Calculated properties

compound & symmetry & system & theory & DFT-RPBE CH$_{3}$ adsorption energy [eV] \\
\hline
half-Heusler MgPtSb & F-43m & (111) surface & RPBE & 0.59 \\